Calculated properties

Si7C (space group I-42m) (at 10 GPa) was studied in DFT (PBEsol) (remark: without LO-TO splitting), where its top zone-centre optical mode equals 777 cm⁻¹.
Within DFT (PBEsol), MgZnRh₂N₂ (space group P4/mmm) is found to have a ρ_calc of 7.588 g/cm³, a mean nearest-neighbor separation of 1.998 angstrom, a length of lattice vector a of 4.289 angstrom, a lattice parameter c of 3.848 angstrom and a mean distance d_avg of the 4 nearest atoms from the Zn site of 2.145 angstrom.
Within WC, alpha-Ga2O3 (space group R-3c) (+1.5% uniaxial strain along [1-100]) is found to have a calculated band-gap energy of 2.6 eV. As measured, unstrained Ga2O3 (α, corundum, R-3c) has a band gap of 5.1 eV.
Within DFT (r2SCAN), Ba₂ZnCd₃Ge₄ (space group C222) is found to have a ρ_calc of 6.620 g/cm³, a mean nearest-neighbor separation of 2.829 angstrom, a length of lattice vector a of 6.653 angstrom, a lattice parameter b of 10.94 angstrom, a lattice parameter c of 6.670 angstrom and a mean distance d_avg of the 4 nearest atoms from the Zn site of 2.696 angstrom.